Computed values

At the DFT (r2SCAN) level, an O atom (bonded to 2 Ga and 1 Zn; 3.36 Å from the defect) at an O vacancy holding two H (charge +2; as one H on metal and a hydroxyl; the missing O was bonded to 3 Zn; nearest metals Zn at 1.8 Å, Zn at 2.2 Å, Zn at 2.5 Å, Zn at 3.2 Å and In at 3.7 Å) in amorphous InGaZnO4 (cooled at 270 K/ps) (remark: such values missed their lab check; a learned potential made the glass) shows a C_Q (e²qQ/h) of ¹⁷O of 4.30 MHz and a η (EFG) of 0.40.
According to r2SCAN-D4//ωB97X-D3(BJ), the gas-phase dissociative ionization e⁻ + TiCl2(NMe2) → TiCl(NMe2)⁺ + Cl + 2 e⁻ (remark: not checked against measurements) has a thermochemical reaction threshold ΔE(0 K) of 11.65 eV.
At the DFT (r2SCAN) level, h-BN-like Zn<sub>0.67</sub>Mg<sub>0.33</sub>O with 2.08% Ti and 2.08% compensating vacancies on the cation sublattice, constrained to be planar (zero stress, one Zn<sub>30</sub>Mg<sub>16</sub>TiO<sub>48</sub> special quasirandom structure (SQS)) (remark: not checked against measurements) shows an energy relative to the wurtzite phase of 28.1 meV per formula unit.
According to binary-encounter-Bethe (BEB) theory on Hartree-Fock orbitals with an ωB97M-V threshold, gaseous Zn(acac)2 (name: bis(acetylacetonato)zinc) (remark: not checked against measurements) has an electron-impact total ionization cross section (TICS) at 70 eV of 28.8 Å², an electron-impact total ionization cross section (TICS) at 100 eV of 29.0 Å², an electron-impact total ionization cross section (TICS) at 200 eV of 24.4 Å², an electron-impact total ionization cross section (TICS) at 500 eV of 15.2 Å² and an electron-impact total ionization cross section (TICS) at 1000 eV of 9.45 Å².
At the ωB97M-V/SMD//B3LYP-D4 level, the second transition state in the aqueous oxidation of the Si-H bond of Si(GeH3)2(SiH3)-H (a cluster model of SiGe) by HO2⁻ (3 further explicit waters, etchant at 1 mol/L, multistep oxidation; at this point: H-O forms, Si-H breaks and O-O breaks) (remark: probably too high, as this functional overestimates saddles with a long O-O bond) shows a Si–H(leaving group) Wiberg bond index of 0.59, a net atomic charge of the silicon centre from intrinsic atomic orbitals of 0.49 e and an IAO-derived partial atomic charge on the H being displaced of -0.09 e.
At the PBEsol ΔSCF on r2SCAN+rVV10 geometries level, an F atom (bonded to C; one of 5 alike) of intact adsorbed hexafluoroacetylacetone (enol) on bare monoclinic HfO2(-111) (coverage 0.76 per nm²) (remark: its lab check passed, but had no case like this; at best metastable, as a reacted form is lower) shows a F 1s BE (vs. E<sub>vac</sub> of the adsorbate-free surface, one-point calibration to experiment) of 693.36 eV.
According to HSE06 on r2SCAN geometries, aluminum interstitial in amorphous Y<sub>2</sub>O<sub>3</sub> (most stable site in each amorphous cell, cell-averaged) (remark: not checked against measurements; a learned potential made the glass; charge or spin leaves the guest in some cells; a charge between them is left out, as it didn't stay on the guest) has a (+/3+) thermodynamic transition level above the valence band edge of 4.12 eV.
According to r2SCAN ΔSCF on HSE06 geometries, an N atom (bonded to 3 Si at 1.71 to 1.73 Å; 1.7 Å from the defect's centre; 6.2 Å into the amorphous Si3N4 from the interface) at a Si dangling bond (backed by three N) (charge -1; 5.4 Å into the amorphous Si3N4 from the interface) in a stack of SiO<sub>2</sub>-on-Si<sub>3</sub>N<sub>4</sub> structure (model no. 2) (remark: atoms' shifts narrowly missed their lab check; one small model of the interface; the defect has rebonded away from its first site; not converged with the cell's size) has a N 1s chemical shift from the average binding energy in the bulk-like region of the amorphous Si<sub>3</sub>N<sub>4</sub> in the absence of the defect of -0.61 eV.
According to PBE0-D3(BJ)/SMD//B3LYP-D4 with no outer waters, the aqueous conversion of [TiOCl3(H2O)2]⁻ (distorted octahedral, singlet) to [TiOCl3(H2O)]⁻ (square pyramidal, singlet) (water in the balanced reaction taken as liquid) (remark: not checked against measurements) has a ΔG°(25 °C) of -7.6 kJ mol⁻¹.
At the DD-r2SCAN level, Vac<sub>O</sub> in c-In<sub>2</sub>O<sub>3</sub> (ground-state configuration in each charge state) (remark: not checked against measurements) shows a (+/2+) thermodynamic transition level above the valence band edge of 3.02 eV, a d(E<sub>T</sub> − E<sub>V</sub>)/dp, +2/+1 level of -11 meV/GPa and a d[E<sub>C</sub> − ε(+2/+1)]/dP of 47 meV/GPa.
According to detailed balance with unit sticking on optB88-vdW//rev-vdW-DF2, SiI<sub>2</sub> on Si-terminated tetragonal WSi<sub>2</sub>(112) (remark: the same calculation in rev-vdW-DF2 missed its lab check on binding energies; a pose with a barely broken bond is lower; some starts fell apart, so it may be short-lived) has a log10 of the desorption rate constant in s⁻¹ at 200 °C of -7.5, a log10 of the desorption rate constant in s⁻¹ at 300 °C of -3.1 and a log10 of the desorption rate constant in s⁻¹ at 400 °C of -0.1.
According to hybrid DFT (HSE06), S<sub>Te</sub> in 2H-MoTe<sub>2</sub> (P6<sub>3</sub>/mmc) (atoms exchanged with reservoirs of the pure elements) (remark: not checked against measurements) has a defect formation enthalpy with the Fermi energy at midgap of -0.73 eV, a ground-state defect charge for E<sub>F</sub> − E<sub>V</sub> = E<sub>g</sub>/2 of 0.00 e and an energy of formation for net charge 0 with the electron chemical potential at the VBM of -0.73 eV.
At the r2SCAN+rVV10//rev-vdW-DF2 level, the surface reaction AlH(CH<sub>3</sub>)<sub>2</sub>Cl* + TiCl<sub>3</sub>* → Ti(CH<sub>3</sub>)Cl<sub>3</sub>* + AlH(CH<sub>3</sub>)Cl* on the Al-terminated γ-TiAl(110) surface (remark: this method puts whole depositions too far uphill; a bond is so stretched that an adsorbate may be little more than its pieces; the energy of spin polarization is rev-vdW-DF2's; the slab's lower magnetic state isn't used) shows an energy change of the surface reaction, each species adsorbed on its own of -0.40 eV.
According to DD-PBE0, amorphous In-Zn-O (In:Zn = 5:1) containing one interstitial O<sub>2</sub> molecule (site by a void, relaxed structure for q = 0: triplet O<sub>2</sub>, zero metal coordination on each O) (remark: a learned potential made the glass; not checked against measurements, and a related check on crystals missed; one site in one model) has a (2-/0) thermodynamic transition level below the conduction band edge of 0.74 eV.
According to RPBE//rev-vdW-DF2, the reaction Ir(cyclo[CH2CH2CHCHCH2CHCHCH])(EtCp)* → Ir(EtCp)* + cyclo[CH2CH2CHCHCH2CHCHCH]* on Al/Ir-terminated IrAl(110) has an E<sub>a</sub> from the adsorbed reactant of 0.41 eV.
At the r2SCAN+rVV10 level, SrSnO<sub>3</sub> (perovskite) ((001) film, -1% epitaxial strain, P21/m structure) (remark: not checked against measurements) shows an effective coordination number of Sn of 6, a maximum Sn displacement from the ideal position of 0.00 Å and a maximum O displacement from the ideal position of 0.42 Å.
At the ωB97X-D3(BJ) level, gaseous MoOClBr⁻ (doublet, anion of: bromochlorooxomolybdenum) shows a ZPE of 0.128 eV.
At the HSE06 on r2SCAN geometries level, an In atom (bonded to 4 O and 1 H; to 5 O without the defect; 1.97 Å from the defect) at an O vacancy holding one H (charge +1; as H on metal; the missing O was bonded to 2 In and 2 Zn; nearest metals Zn at 1.8 Å, In at 2.2 Å, Zn at 2.6 Å, In at 3.1 Å and Ga at 3.1 Å) in a-In–Ga–Zn–O with cation ratio In:Ga:Zn = 3:1:1 (remark: such values missed their lab check, which had only other elements; a learned potential made the glass) shows a ¹¹⁵In NQCC (C_Q) of 395 MHz.
According to harmonic transition-state theory on RPBE//rev-vdW-DF2, CHCHO(a) → CHCO(a) + H(a) on the Mo(111) facet has a log10(k<sub>f</sub>/s⁻¹) at 200 °C of 6.1, a log10(k<sub>f</sub>/s⁻¹) at 300 °C of 7.2, a log10(k<sub>f</sub>/s⁻¹) at 400 °C of 8.0 and a log10(k<sub>rev</sub>/s⁻¹) at 300 °C, per site at unit coverages of 4.3.
According to CCSD(T)//ωB97X-D3(BJ), dissociative electron capture by B(NH<sub>2</sub>) in the gas phase to form B⁻ and NH<sub>2</sub> (remark: not checked against measurements) has a thermochemical reaction threshold ΔE(0 K) of 5.25 eV.
According to r2SCAN+rVV10//rev-vdW-DF2, the reaction TiBr4* + Si* → TiBr3* + SiBr* on Si/Ti-terminated C54-TiSi2(131) (axes a < b < c) (remark: the same calculation in rev-vdW-DF2 missed its lab check) has an activation energy E<sub>a</sub> (reference: reactants adsorbed separately) of 1.11 eV.
According to LAK on r2SCAN geometries, an O atom (bonded to 1 In, 2 Ga and 1 Zn at 1.89 to 2.45 Å) in a-In–Ga–Zn–O with cation ratio In:Ga:Zn = 4:2:3 (melt-quench model no. 2, without defects) (remark: such values missed their lab check; a learned potential made the glass; the sign means little, as η is near 1) has a C_Q (e²qQ/h) of ¹⁷O of -1.66 MHz.
According to PBE0-D3(BJ)//ωB97X-D3(BJ), dissociative electron attachment to gas-phase H<sub>2</sub>NO yielding H⁻ and HNO (remark: not checked against measurements) has a thermochemical reaction threshold ΔE(0 K) of 2.36 eV.
At the DFT (LDA) level, Ce-doped polar orthorhombic HfO<sub>2</sub> (Pca2₁) with Ce on 6.25% of cation sites (single-domain (001) epitaxial film at -1% in-plane biaxial strain, single Hf<sub>30</sub>Ce<sub>2</sub>O<sub>64</sub> SQS, 1 ∥ long axis, 3 ∥ polarization defined relative to the fluorite phase) (remark: not checked against measurements) shows a stiffness matrix element C44 of 95 GPa, a stiffness matrix element C55 of 100 GPa and a stiffness matrix element C66 of 144 GPa.
At the HSE06+D3(BJ)//r2SCAN+rVV10 level, Cu cluster with 4 atoms on H-covered Si(111), at one H per top Si atom (lowest-energy isomer identified, without surface reaction) (remark: the same calculation in r2SCAN+rVV10 missed its lab check; rests on an intact structure that is metastable against reacting with the surface) shows a binding energy per atom relative to free atoms (positive = bound) of 2.09 eV and an energy to split into supported clusters of 2 and 2 atoms of 1.71 eV.
According to r2SCAN+rVV10, HfCl4 adsorbed on a full inhibitor layer of trimethoxy(phenyl)silane (bound by SiPh(OMe)3 + H* → SiC8H11O2* + CH4O; 2.1 per nm²), less one molecule per cell, on non-crystalline SiO<sub>2</sub> with 4.1 surface OH groups per square nanometer (in-plane cell area 1.45 nm²) (remark: not checked against measurements; one patch of a glass that a learned potential made; the reference layer relaxed to a lower form; the slab has a lower form) has a molecular ΔE<sub>ads</sub> (negative for binding) of -1.35 eV.
At the ωB97M-V//ωB97X-D3(BJ) level, the gas-phase dissociation Al(EtCp)Me → Al(EtCp) + CH3 (remark: not checked against measurements) shows a bond dissociation energy (BDE) at 0 K of 0.96 eV.
At the DD-RSH-CAM + a hydrogenic model with r2SCAN's band mass level, Li<sub>i</sub> in alpha-As<sub>2</sub>Te<sub>3</sub> (C2/m) (remark: a lower state may be missing; spin-orbit coupling matters here, and is left out; this method missed its lab check) shows a (0/+) thermodynamic transition level above the valence band edge of 0.59 eV and a (0/+) thermodynamic transition level below the conduction band edge of 0.00 eV.
At the ωB97M-V//ωB97X-D3(BJ) level, gaseous AuF2 (name: gold difluoride) (remark: not checked against measurements; not a one-electron transition, so may not be a spectrum's first strong band) shows a vertical IP of 12.20 eV.
At the rev-vdW-DF2 level, CH<sub>4</sub> adsorbed on W(110)-(2×1)-O with 0.5 ML O in threefold hollows (non-dissociative adsorption, θ = 0.88 nm⁻²) (remark: not checked against measurements) shows an electronic adsorption energy ΔE<sub>ads</sub>, exothermic negative of -0.15 eV.
According to HSE06-D3(BJ)//r2SCAN+rVV10, a full inhibitor layer of trimethoxy(propyl)silane (bound by Si(nPr)(OMe)3 + H* → SiC5H13O2* + CH4O) on β-Si<sub>3</sub>N<sub>4</sub>(0001) surface terminated with 6.0 OH nm⁻² and 6.0 NH nm⁻² (supercell area 1.50 nm², surface density 2.0 molecules per nm²) (remark: r2SCAN+rVV10 missed its lab check on layers' densities and losses; the slab has a lower form; this layer may not form) has an average ΔE of reaction per molecule of -0.93 eV and a reaction energy for returning the most weakly bound molecule to the layer of -1.13 eV.
According to TASK, a Si vacancy close to the SiO<sub>2</sub>/strained Si<sub>0.75</sub>Ge<sub>0.25</sub>(110) interface (in-plane lattice constant of Si) (d<sub>int</sub> = 4.5 Å in Si<sub>0.75</sub>Ge<sub>0.25</sub> (interface #2), 1NN shell: 1 Ge, 3 Si) (remark: one site in one model; a nearby site is lower; a lower state of another sort isn't counted; the same calculation in HSE06 missed its lab check) has an E<sub>t</sub> − E<sub>v</sub> (-1/-2), Si<sub>0.75</sub>Ge<sub>0.25</sub> of 0.76 eV.